At the PBEsol ΔSCF on r2SCAN+rVV10 geometries level, a Ti atom (in C9H21O3Ti; bonded to 3 O, and to 3 O of the surface) of the adsorbed product of the step O-H* + Ti(OiPr)4 → O-Ti(OiPr)3* + iPrOH on hydroxylated β-Ga2O3(010) at a terminal OH coverage of 5.8 nm⁻² and a bridging OH coverage of 5.8 nm⁻² (adsorbed at an areal density of 0.73/nm²) (remark: its lab check passed, but had no case like this; its calibration, in a metal, may not carry over; the product may have lower forms; less sure for a transition metal in a compound) shows a Ti 2p3/2 binding energy (referenced to the vacuum level of the adsorbate-free surface, calibrated to one measured line) of 462.50 eV.
According to r2SCAN ΔSCF on r2SCAN+rVV10 geometries, a surface Ti atom (bonded to 6 O; 1.4 Å below the adsorbate-free surface's top heavy atom; one of 2 alike) beside intact adsorbed butanal on (001)-oriented anatase TiO2 after surface hydroxylation (4.7 × 10¹⁴ terminal OH groups/cm²) (adsorbed at an areal density of 0.78/nm²) (remark: the real surface's full reconstruction is left out; its calibration, in a metal, may not carry over; at best metastable, as a reacted form is lower; a bond of the surface opens; less sure for a transition metal in a compound) has a Ti 2p3/2 binding energy (referenced to the vacuum level of the adsorbate-free surface, calibrated to one measured line) of 463.59 eV.
According to PBEsol ΔSCF on r2SCAN+rVV10 geometries, a surface Ti atom (bonded to 5 N, and to Cl of the adsorbate; level with the adsorbate-free surface's top heavy atom; one of 4 alike) beside intact adsorbed GeCl4 on bare TiN(100) (coverage 0.86 per nm²) (remark: its lab check passed, but had no case like this; partly dissociated, with a bond stretched by over 18%; its calibration, in a metal, may not carry over) has a BE(Ti 2p3/2) relative to the Fermi edge with single-line experimental calibration of 454.99 eV.
According to r2SCAN ΔSCF on r2SCAN+rVV10 geometries, a Ti atom (bonded to 4 F, and to 2 Si of the surface) of intact adsorbed TiF4 on bare C54-TiSi2(001) (coverage 0.64 per nm²) (remark: its lab check passed, but had no case like this; the thin slab distorts; the surface is metastable, as it has a lower form; its calibration, in a metal, may not carry over; less sure for a transition metal in a compound) has a BE(Ti 2p3/2) relative to the Fermi edge with single-line experimental calibration of 455.59 eV.
At the RPBE ΔSCF on r2SCAN+rVV10 geometries level, a surface Ti atom (bonded to H and 9 Ti, and to O of the adsorbate; 0.2 Å above the adsorbate-free surface's top heavy atom) beside reacted HCOOH (split into CHO2 (on Ti) and H (on Ti)) on bare Ti(0001) surface (adsorbed at an areal density of 0.84/nm²) (remark: its lab check passed, but had no case like this; other products may be lower) shows a BE(Ti 2p3/2) relative to the Fermi edge with single-line experimental calibration of 454.01 eV and a binding energy offset of the titanium 2p3/2 photoemission peak from the substrate's own peak of 0.28 eV.
At the PBEsol ΔSCF on r2SCAN geometries level, a Ti atom (bonded to 3 O at 1.85 to 2.17 Å, 3 N at 2.05 to 2.63 Å and 1 F at 2.47 Å; bonded to the added F; 0.9 Å outside the electrode's outer plane) at interstitial F (0.6 Å outside the electrode's outer plane) in a stack of TiN(001)/m-HfO2(010)/TiN(001) (+7.5 O/nm²) (remark: atoms' shifts narrowly missed their lab check; one small model of the interface; includes a wider rearrangement of the stack; atoms move off their sites) shows a Ti 2p3/2 CEBE (zero at EF, scale calibrated to one measured line) of 456.64 eV, a Ti 2p core-level shift relative to the mean binding energy inside the defect-free electrode of 1.07 eV, a Ti 2p initial-state shift with respect to the average binding energy in the electrode interior of the defect-free stack of 0.80 eV and a final-state contribution to the Ti 2p core-level shift relative to the mean line inside the electrode without the defect of 0.27 eV.
According to PBEsol ΔSCF on r2SCAN+rVV10 geometries, a Ti atom (bonded to 4 Cl, and to O and F of the surface) of intact adsorbed TiCl4 on amorphous HfO2 surface with F at an areal density of 6.7 atoms/nm² (adsorbed at an areal density of 0.84/nm²) (remark: its lab check passed, but had no case like this; one small patch, and a learned potential made the glass; the surface is metastable, as it has a lower form; its calibration, in a metal, may not carry over; a bond of the surface opens; less sure, as electrons probably drifted into a level that the hole pulls down; less sure for a transition metal in a compound) has a Ti 2p3/2 binding energy (referenced to the vacuum level of the adsorbate-free surface, calibrated to one measured line) of 463.16 eV.
According to PBEsol ΔSCF on r2SCAN+rVV10 geometries, a Ti atom (in I3Ti; bonded to 3 I, and to 4 Mo of the surface) of reacted TiI4 (split into I3Ti (on Mo) and I (on Mo)) on bare Mo(110) surface (adsorbed at an areal density of 0.89/nm²) (remark: its lab check passed, but had no case like this; its calibration, in a metal, may not carry over; other products may be lower; less sure for a transition metal in a compound) has a BE(Ti 2p3/2) relative to the Fermi edge with single-line experimental calibration of 453.74 eV.
According to RPBE ΔSCF on r2SCAN+rVV10 geometries, a Ti atom (in C6H18N3Ti; bonded to 3 N, and to 3 Ir of the surface) of the adsorbed product of the step Ti(NMe2)4 → Ti(NMe2)3* + NMe2* on bare Ir(111) surface (adsorbed at an areal density of 0.98/nm²) (remark: its lab check passed, but had no case like this; its calibration, in a metal, may not carry over; the product may have lower forms; less sure for a transition metal in a compound) has a BE(Ti 2p3/2) relative to the Fermi edge with single-line experimental calibration of 454.75 eV.
At the LAK ΔSCF on r2SCAN geometries level, a Ti atom (bonded to 1 H at 2.03 Å, 2 C at 2.10 to 2.11 Å and 2 Al at 2.80 to 2.96 Å; bonded to the added H; 4.1 Å into the electrode from the electrode's other outer plane) at interstitial H (4.1 Å into the electrode from the electrode's outer plane) in a stack of m-HfO2(001) between two Ti3AlC(001) contacts (remark: atoms' shifts narrowly missed their lab check; one small model of the interface; the stack's own moments are left out) shows a Ti 2p3/2 CEBE (zero at EF, scale calibrated to one measured line) of 454.14 eV and a Ti 2p core-level shift relative to the mean binding energy inside the defect-free electrode of 0.03 eV.
According to RPBE ΔSCF on r2SCAN+rVV10 geometries, a Ti atom (in Cl3Ti; bonded to 3 Cl, and to 2 Co of the surface) of the adsorbed product of the step TiCl4 → TiCl3* + Cl* on bare Co(0001) (coverage 1.19 per nm²) (remark: its lab check passed, but had no case like this; its calibration, in a metal, may not carry over; the product may have lower forms; about the mean of a spin-split line; less sure for a transition metal in a compound) has a BE(Ti 2p3/2) relative to the Fermi edge with single-line experimental calibration of 454.68 eV.
According to r2SCAN ΔSCF on r2SCAN+rVV10 geometries, a Ti atom (bonded to 4 N, and to 2 Al of the surface) of intact adsorbed Ti(NMe2)4 on bare Al(111) surface (adsorbed at an areal density of 0.91/nm²) (remark: its lab check passed, but had no case like this; partly dissociated, with a bond stretched by over 18%; its calibration, in a metal, may not carry over; less sure for a transition metal in a compound) has a BE(Ti 2p3/2) relative to the Fermi edge with single-line experimental calibration of 455.18 eV.